Calculated properties

formula; space group; case; theory; remark; result; experiment
Ni2As; Fm-3m; -; MACE-MPA-0 (machine-learned potential); -; cell volume per atom 13.7 Å^3/atom; -
InSr2As2; Cmc21; -; DFT (PBEsol); -; wavenumber of the lowest-lying optical phonon at the Brillouin zone centre (negative if imaginary) 35.91 1/cm; -
NaLiZnTe2; P3m1; (11-20) surface, 6.6 Å film; MS-B86bl; doubtful: it includes the strain energy of another functional's geometry; γ_surf 0.21 J/m²; -
Zr2CS MAX phase; P63/mmc; neutral Zr vacancy, 32-atom cell; DFT (r2SCAN); doubtful: the average over energy may be far from the value at the Fermi level itself, and can even change the other way; near-Fermi-level density of states (DOS, window half-width ≈ 0.4 eV) 0.253 states/eV per atom; -
Cu2SiSe2S; Cmc21; -; hybrid DFT (HSE06); -; electron effective mass m* 0.20 m0; -
Al3InAs2Sb2; R3m; -; DFT (r2SCAN); -; enthalpy of formation -0.36 eV atom⁻¹; -
SnMnSe4; C2/m; two-dimensional (2D) nanosheet, 1L nanosheet; DFT-LDA; -; cleavage energy E_cl 0.32 J/m²; -
CoRu5Mo; P3m1; -; DFT (r2SCAN); doubtful; "C44 137.1 GPa; VRH Poisson's ratio 0.286"; -
ThCs2H2S4 (110); P-1; 6.5 Å slab; MACE-MPA-0 (machine-learned potential); -; γ_surf 0.32 J/m²; -
InN; F-43m; Pt substituting for In, 1 in 27; hybrid DFT (HSE06); doubtful; "calculated largest energy gap near the Fermi level 0.548 eV; calculated energy gap between occupied and unoccupied states 0.548 eV; net μ_spin per cell 1 μB; maximum spin magnetic moment on a single atom 0.437 μB"; undoped InN (zincblende, F-43m): band gap = 0.61 eV (direct)
Pt2Hf2S3Se5; Cm; -; HSE06+D3; -; calculated direct band gap 1.264 eV; -
Ba2PbSc4O9; R-3m; -; MACE-MPA-0+D3(BJ) (machine-learned potential); -; cell volume per atom 14.4 Å^3/atom; -